LiUNbO6 (P21/c) was studied in DFT-r2SCAN, where its O 2p PDOS per atom integrated over occupied states equals 4.6 and its oxygen 2p band centre (filled states only, valence band top at zero) equals -2.20 eV.

Within DFT-r2SCAN, CsNaN4 (I41/amd, tetragonal) is found to have a Cs 5p PDOS per atom integrated over occupied states of 6.0, a normalized first moment of the occupied Cs 5p projected density of states about EF of -10.34 eV, a N 2p PDOS per atom integrated over occupied states of 3.4 and a normalized first moment of the occupied N 2p projected density of states about EF of -7.50 eV.

Within DFT-r2SCAN, Y3Co4Si4 (I-43m) is found to have an Y 4d PDOS per atom integrated over occupied states of 2.2, a normalized first moment of the occupied Y 4d projected density of states about EF of -2.98 eV, a Co 3d PDOS per atom integrated over occupied states of 7.9, a normalized first moment of the occupied Co 3d projected density of states about EF of -2.29 eV, a Si 3p PDOS per atom integrated over occupied states of 3.0 and a normalized first moment of the occupied Si 3p projected density of states about EF of -3.50 eV.

Within DFT-r2SCAN, CeAu2Ge2 (C2/m, monoclinic) is found to have a Ce 5d PDOS per atom integrated over occupied states of 2.1, a normalized first moment of the occupied Ce 5d projected density of states about EF of -2.79 eV, a Ce 4f PDOS per atom integrated over occupied states of 1.2, a normalized first moment of the occupied Ce 4f projected density of states about EF of -0.50 eV, an Au 5d PDOS per atom integrated over occupied states of 9.6 and a normalized first moment of the occupied Au 5d projected density of states about EF of -5.23 eV.

YRu2P2 (I4/mmm, tetragonal) was studied in DFT-r2SCAN, where its Y 4d PDOS per atom integrated over occupied states equals 2.1, its normalized first moment of the occupied Y 4d projected density of states about EF equals -3.32 eV, its Ru 4d PDOS per atom integrated over occupied states equals 7.4, its normalized first moment of the occupied Ru 4d projected density of states about EF equals -3.29 eV, its P 3p PDOS per atom integrated over occupied states equals 3.4 and its normalized first moment of the occupied P 3p projected density of states about EF equals -5.55 eV.

Within DFT-r2SCAN, MnScCr2Se6 (R3, rhombohedral) is found to have a Mn 3d PDOS per atom integrated over occupied states of 5.3, a normalized first moment of the occupied Mn 3d projected density of states about EF of -3.51 eV, a Sc 3d PDOS per atom integrated over occupied states of 1.7, a Cr 3d PDOS per atom integrated over occupied states of 4.7, a normalized first moment of the occupied Cr 3d projected density of states about EF of -2.50 eV and a Se 4p PDOS per atom integrated over occupied states of 4.7.

Mn2CoRh (Imm2) was studied in DFT-r2SCAN, where its Mn 3d PDOS per atom integrated over occupied states equals 5.6, its normalized first moment of the occupied Mn 3d projected density of states about EF equals -2.91 eV, its Co 3d PDOS per atom integrated over occupied states equals 7.8, its normalized first moment of the occupied Co 3d projected density of states about EF equals -2.38 eV, its Rh 4d PDOS per atom integrated over occupied states equals 8.5 and its normalized first moment of the occupied Rh 4d projected density of states about EF equals -3.03 eV.

Within DFT-r2SCAN, Ba6PtAu2O (P21/c, monoclinic) is found to have an O 2p PDOS per atom integrated over occupied states of 5.4 and a normalized first moment of the occupied O 2p projected density of states about EF of -3.59 eV.

Y3Mg2RuIr2Zn (Amm2) was studied in DFT-r2SCAN, where its Zn 3d PDOS per atom integrated over occupied states equals 9.9 and its normalized first moment of the occupied Zn 3d projected density of states about EF equals -7.08 eV.

Fe2Bi3 (R-3c, rhombohedral) was studied in DFT-r2SCAN, where its Fe 3d PDOS per atom integrated over occupied states equals 6.7, its normalized first moment of the occupied Fe 3d projected density of states about EF equals -2.93 eV, its Bi 6s PDOS per atom integrated over occupied states equals 1.9, its normalized first moment of the occupied Bi 6s projected density of states about EF equals -11.17 eV, its Bi 6p PDOS per atom integrated over occupied states equals 3.4 and its normalized first moment of the occupied Bi 6p projected density of states about EF equals -2.97 eV.

ScPd6Sb2 (C2/m) was studied in DFT-r2SCAN, where its Sb 5p PDOS per atom integrated over occupied states equals 3.4 and its normalized first moment of the occupied Sb 5p projected density of states about EF equals -4.46 eV.

Sc2Zr3Ni4 (P21/c, monoclinic) was studied in DFT-r2SCAN, where its Sc 3d PDOS per atom integrated over occupied states equals 1.8, its normalized first moment of the occupied Sc 3d projected density of states about EF equals -1.77 eV, its Zr 4d PDOS per atom integrated over occupied states equals 3.2, its normalized first moment of the occupied Zr 4d projected density of states about EF equals -2.16 eV, its Ni 3d PDOS per atom integrated over occupied states equals 8.8 and its normalized first moment of the occupied Ni 3d projected density of states about EF equals -2.31 eV.

Y6RuSn2 (P-62m, hexagonal) was studied in DFT-r2SCAN, where its Y 4d PDOS per atom integrated over occupied states equals 2.0, its normalized first moment of the occupied Y 4d projected density of states about EF equals -1.55 eV, its Ru 4d PDOS per atom integrated over occupied states equals 7.5, its normalized first moment of the occupied Ru 4d projected density of states about EF equals -1.92 eV, its Sn 5s PDOS per atom integrated over occupied states equals 1.3 and its normalized first moment of the occupied Sn 5s projected density of states about EF equals -7.42 eV.

Within DFT-r2SCAN, AgPbF4 (I4/mcm, tetragonal) is found to have an Ag 4d PDOS per atom integrated over occupied states of 9.3, a silver 4d band centre (filled states only, valence band top at zero) of -2.62 eV, a Pb 6s PDOS per atom integrated over occupied states of 1.9, a lead 6s band centre (filled states only, valence band top at zero) of -4.67 eV, a Pb 6p PDOS per atom integrated over occupied states of 0.6 and a lead 6p band centre (filled states only, valence band top at zero) of -3.90 eV.

Within r²SCAN+rVV10, Fr2Cu2TiTe4 (C222, orthorhombic) is found to have a Te 5p PDOS per atom integrated over occupied states of 4.8 and a tellurium 5p band centre (filled states only, valence band top at zero) of -2.29 eV.

Sr2AuSn (P4/mmm, tetragonal) was studied in DFT-r2SCAN, where its Au 5d PDOS per atom integrated over occupied states equals 9.9, its normalized first moment of the occupied Au 5d projected density of states about EF equals -4.06 eV, its Sn 5s PDOS per atom integrated over occupied states equals 1.7, its normalized first moment of the occupied Sn 5s projected density of states about EF equals -6.89 eV, its Sn 5p PDOS per atom integrated over occupied states equals 3.8 and its normalized first moment of the occupied Sn 5p projected density of states about EF equals -1.31 eV.

gamma-Li3VO4 was studied in DFT-r2SCAN, where its V 3d PDOS per atom integrated over occupied states equals 2.9, its vanadium 3d band centre (filled states only, valence band top at zero) equals -2.68 eV, its O 2p PDOS per atom integrated over occupied states equals 5.0 and its oxygen 2p band centre (filled states only, valence band top at zero) equals -1.57 eV.

Within DFT-r2SCAN, TaRuSi (P-62m, hexagonal) is found to have a Ta 5d PDOS per atom integrated over occupied states of 4.0, a normalized first moment of the occupied Ta 5d projected density of states about EF of -3.10 eV, a Ru 4d PDOS per atom integrated over occupied states of 7.4, a normalized first moment of the occupied Ru 4d projected density of states about EF of -3.14 eV, a Si 3p PDOS per atom integrated over occupied states of 2.9 and a normalized first moment of the occupied Si 3p projected density of states about EF of -4.33 eV.

Within DFT-r2SCAN, AgPdV2S4 (P-3m1) is found to have an Ag 4d PDOS per atom integrated over occupied states of 9.8, a normalized first moment of the occupied Ag 4d projected density of states about EF of -4.85 eV, a Pd 4d PDOS per atom integrated over occupied states of 9.1, a normalized first moment of the occupied Pd 4d projected density of states about EF of -2.23 eV, a V 3d PDOS per atom integrated over occupied states of 3.9 and a normalized first moment of the occupied V 3d projected density of states about EF of -2.37 eV.

Within DFT-r2SCAN, Sc6Pt5Ge (P2/m, monoclinic) is found to have a Sc 3d PDOS per atom integrated over occupied states of 1.8, a normalized first moment of the occupied Sc 3d projected density of states about EF of -2.88 eV, a Pt 5d PDOS per atom integrated over occupied states of 9.0, a normalized first moment of the occupied Pt 5d projected density of states about EF of -3.77 eV, a Ge 4s PDOS per atom integrated over occupied states of 1.5 and a normalized first moment of the occupied Ge 4s projected density of states about EF of -8.97 eV.

Fe3Ni3Pt2 (Pmmm, orthorhombic) was studied in DFT-r2SCAN, where its Fe 3d PDOS per atom integrated over occupied states equals 6.6, its normalized first moment of the occupied Fe 3d projected density of states about EF equals -3.35 eV, its Ni 3d PDOS per atom integrated over occupied states equals 8.8, its normalized first moment of the occupied Ni 3d projected density of states about EF equals -2.19 eV, its Pt 5d PDOS per atom integrated over occupied states equals 9.1 and its normalized first moment of the occupied Pt 5d projected density of states about EF equals -4.05 eV.

Ac2PuN4 (I4/mmm, tetragonal) was studied in DFT-r2SCAN, where its Pu 5f PDOS per atom integrated over occupied states equals 5.0, its normalized first moment of the occupied Pu 5f projected density of states about EF equals -2.09 eV, its N 2p PDOS per atom integrated over occupied states equals 3.7 and its normalized first moment of the occupied N 2p projected density of states about EF equals -2.82 eV.

Within DFT-r2SCAN, Sr2ZnIn4Ga3 (P-4m2, tetragonal) is found to have a Ga 4s PDOS per atom integrated over occupied states of 1.1, a normalized first moment of the occupied Ga 4s projected density of states about EF of -6.59 eV, a Ga 4p PDOS per atom integrated over occupied states of 2.5 and a normalized first moment of the occupied Ga 4p projected density of states about EF of -3.03 eV.

Cu2FeSiS4 (Pmn21) was studied in DFT-r2SCAN, where its Cu 3d PDOS per atom integrated over occupied states equals 9.7, its copper 3d band centre (filled states only, valence band top at zero) equals -1.90 eV, its Fe 3d PDOS per atom integrated over occupied states equals 6.4, its iron 3d band centre (filled states only, valence band top at zero) equals -2.93 eV, its Si 3p PDOS per atom integrated over occupied states equals 2.2 and its S 3p PDOS per atom integrated over occupied states equals 4.8.

Within r²SCAN+rVV10, AcIF2 (P-3m1, trigonal) is found to have an Ac 6d PDOS per atom integrated over occupied states of 1.1, an actinium 6d band centre (filled states only, valence band top at zero) of -4.07 eV, an Ac 5f PDOS per atom integrated over occupied states of 0.4, an actinium 5f band centre (filled states only, valence band top at zero) of -3.91 eV, an I 5p PDOS per atom integrated over occupied states of 5.2 and an iodine 5p band centre (filled states only, valence band top at zero) of -0.98 eV.

SrMoF7 (P21) was studied in r²SCAN+U, where its Mo 4d PDOS per atom integrated over occupied states equals 3.1, its molybdenum 4d band centre (filled states only, valence band top at zero) equals -5.37 eV, its F 2p PDOS per atom integrated over occupied states equals 5.6 and its fluorine 2p band centre (filled states only, valence band top at zero) equals -4.06 eV.

Within r²SCAN+rVV10, CsRbAgP (Ama2, orthorhombic) is found to have a P 3p PDOS per atom integrated over occupied states of 4.6 and a phosphorus 3p band centre (filled states only, valence band top at zero) of -1.14 eV.

NbO(AsO4) (Pna21, orthorhombic) was studied in DFT-r2SCAN, where its Nb 4d PDOS per atom integrated over occupied states equals 2.5, its niobium 4d band centre (filled states only, valence band top at zero) equals -3.57 eV, its As 4s PDOS per atom integrated over occupied states equals 0.5, its arsenic 4s band centre (filled states only, valence band top at zero) equals -8.59 eV, its As 4p PDOS per atom integrated over occupied states equals 1.1 and its arsenic 4p band centre (filled states only, valence band top at zero) equals -4.69 eV.

FeNi2PtN (P4/mmm, tetragonal) was studied in DFT-r2SCAN, where its N 2p PDOS per atom integrated over occupied states equals 4.4 and its normalized first moment of the occupied N 2p projected density of states about EF equals -6.45 eV.

Within r²SCAN+rVV10, C22H18F4I2N2S2 (P-1, triclinic) is found to have a C 2p PDOS per atom integrated over occupied states of 2.7, a carbon 2p band centre (filled states only, valence band top at zero) of -5.08 eV, a H 1s PDOS per atom integrated over occupied states of 0.6, a hydrogen 1s band centre (filled states only, valence band top at zero) of -5.87 eV, a N 2p PDOS per atom integrated over occupied states of 3.9 and a nitrogen 2p band centre (filled states only, valence band top at zero) of -6.53 eV.

Within DFT-r2SCAN, HfNbMo2 (P4/mmm, tetragonal) is found to have a Hf 5d PDOS per atom integrated over occupied states of 3.0, a normalized first moment of the occupied Hf 5d projected density of states about EF of -1.72 eV, a Nb 4d PDOS per atom integrated over occupied states of 4.2, a normalized first moment of the occupied Nb 4d projected density of states about EF of -2.00 eV, a Mo 4d PDOS per atom integrated over occupied states of 5.3 and a normalized first moment of the occupied Mo 4d projected density of states about EF of -1.73 eV.

Within r²SCAN+rVV10, PdSn4P2 (P2/m, monoclinic) is found to have a Pd 4d PDOS per atom integrated over occupied states of 9.3, a normalized first moment of the occupied Pd 4d projected density of states about EF of -4.19 eV, a Sn 5s PDOS per atom integrated over occupied states of 1.5, a normalized first moment of the occupied Sn 5s projected density of states about EF of -7.53 eV, a Sn 5p PDOS per atom integrated over occupied states of 2.3 and a normalized first moment of the occupied Sn 5p projected density of states about EF of -3.92 eV.